compound & space group & system & theory & remark & result \\
\hline
monoclinic HfO2 & P21/c & Al on Hf's site next to interstitial H, charge -1, spin 1/2, about C1 symmetry, nucleus: Hf with 7 O at 2.06 to 2.28 Å, 3.27 Å from the atom with the most spin & PBEsol on HSE06 geometries & this charge is never the stable one & Voronoi spin population of the atom 0.095 electrons \\
silicon-I & - & C_{i}-As_{Si} complex, charge 0, spin 1/2, about Cs symmetry, nucleus: Si with 4 Si at 2.32 to 2.36 Å, 3.32 Å from the atom with the most spin, mean of 2 alike & hybrid DFT (HSE06) & sensitive to the k-mesh & Voronoi spin population of the atom 0.033 electrons; site-projected net spin of s character (PAW sphere) 0.004 electrons; l = 1 component of the spin population in the atom's PAW sphere 0.013 electrons; d contribution to the site's PAW-sphere spin magnetisation 0.001 electrons \\
4H-silicon carbide & P6_3mc, No. 186 & Cr_{Si}, 4H polytype, charge -1, spin 3/2, on the quasi-cubic site of Si, about Cs symmetry, nucleus: Si with 4 C at 1.85 to 1.89 Å, 3.08 Å from the atom with the most spin, mean of 4 alike & r2SCAN on HSE06 geometries & - & Voronoi spin population of the atom 0.023 electrons \\
beta-silicon nitride & - & C_{Si}, charge -3, spin 1/2, about C1 symmetry, nucleus: Si with 4 N at 1.72 to 1.74 Å, 2.51 Å from the atom with the most spin & hybrid DFT (HSE06) & this charge is never the stable one & Voronoi spin population of the atom 0.007 electrons; site-projected net spin of s character (PAW sphere) 0.001 electrons; l = 1 component of the spin population in the atom's PAW sphere 0.001 electrons; d contribution to the site's PAW-sphere spin magnetisation 0.003 electrons \\
α-quartz SiO2 & P3221 & Cr on Si's site, charge -2, spin 2, about C2 symmetry, nucleus: Cr with 4 O at 1.97 to 1.98 Å, part of the defect and with the most spin & r2SCAN on HSE06 geometries & - & Voronoi spin population of the atom 3.635 electrons \\
Si2N2O & Cmc21 & N on O's site next to a vacancy of O, charge +2, spin 1/2, about Cs symmetry, nucleus: Si with 4 N at 1.68 to 1.75 Å, 1.68 Å from the atom with the most spin, mean of 2 alike & hybrid DFT (HSE06) & - & Voronoi spin population of the atom 0.001 electrons; site-projected net spin of s character (PAW sphere) -0.004 electrons; l = 1 component of the spin population in the atom's PAW sphere -0.009 electrons; d contribution to the site's PAW-sphere spin magnetisation 0.007 electrons \\
HfSiO4 & I41/amd & vacancy of O next to interstitial H, charge -2, spin 1/2, about C1 symmetry, nucleus: Hf with 1 H at 1.86 Å and 6 O at 2.20 to 2.64 Å, with the most spin & DD-PBE0 on HSE06 geometries & - & Voronoi spin population of the atom 0.355 electrons \\
HZO (HfZrO4) & Pc, No. 7 & Vac_{O}-Vac_{Hf} complex, polar orthorhombic phase, Hf and Zr in alternate (001) planes, charge -3, spin 1/2, on the O site with 2 Hf and 1 Zr at a mean 2.11 Å, about C1 symmetry, nucleus: Hf with 6 O at 2.02 to 2.23 Å, 3.54 Å from the atom with the most spin & r2SCAN on HSE06 geometries & - & Voronoi spin population of the atom 0.202 electrons \\